crystal  symmetry  case  functional  result
RbGeO6I (11-20) surface  #149  5.1 Å film  HSE06  mean distance to the nearest neighbour 1.868 Å; distance between the film's outermost nuclei 4.683 Å; shortest distance between two atoms 1.647 Å
BaHfS3 (10-10) surface  #167  4.1 Å film  HSE06  mean distance to the nearest neighbour 2.500 Å; distance between the film's outermost nuclei 3.332 Å; shortest distance between two atoms 2.323 Å
Pt6Cu5Sb (001) surface  #71  11.9 Å film  r²SCAN  mean distance to the nearest neighbour 2.619 Å; distance between the film's outermost nuclei 10.16 Å; shortest distance between two atoms 2.575 Å
CdHg2Zn2Se5  I-4m2  (100) surface, 6.3 Å film  HSE06  mean distance to the nearest neighbour 2.527 Å; distance between the film's outermost nuclei 4.697 Å; shortest distance between two atoms 2.430 Å
Sc3CuAl2  -  thin film exposing the (101) face, about 12 Å thick ({310} on the underlying cubic axes), with Ga for the outermost Al  PBEsol  mean distance to the nearest neighbour 2.739 Å; height between the outermost atoms 11.17 Å; distance from a replaced site to the nearest atom of the rest of the film 2.742 Å
Ag2SiSe3 (100) surface  #36  12.0 Å film  HSE06  mean distance to the nearest neighbour 2.374 Å; distance between the film's outermost nuclei 10.09 Å; shortest distance between two atoms 2.223 Å
Fe5Co3Pd2 (101) surface  #123  10.8 Å film  PBEsol  mean distance to the nearest neighbour 2.420 Å; distance between the film's outermost nuclei 10.44 Å; shortest distance between two atoms 2.317 Å
NiCu3 (001) surface  #59  8.6 Å film  r²SCAN  mean distance to the nearest neighbour 2.454 Å; distance between the film's outermost nuclei 6.968 Å; shortest distance between two atoms 2.428 Å
Rb4GaI5 (100) surface  #79  11.2 Å film  HSE06  mean distance to the nearest neighbour 3.410 Å; distance between the film's outermost nuclei 10.53 Å; shortest distance between two atoms 2.977 Å
Ta3Mo (100) surface  #129  9.7 Å film  r²SCAN  mean distance to the nearest neighbour 2.710 Å; distance between the film's outermost nuclei 7.866 Å; shortest distance between two atoms 2.631 Å
BaMnFeAs2  I-4m2  (100) surface, 7.9 Å film  r²SCAN  mean distance to the nearest neighbour 2.597 Å; distance between the film's outermost nuclei 6.794 Å; shortest distance between two atoms 2.341 Å
Pb6Se5Te  C2/m  (010) surface, 6.5 Å film  r²SCAN  mean distance to the nearest neighbour 3.024 Å; distance between the film's outermost nuclei 4.269 Å; shortest distance between two atoms 2.992 Å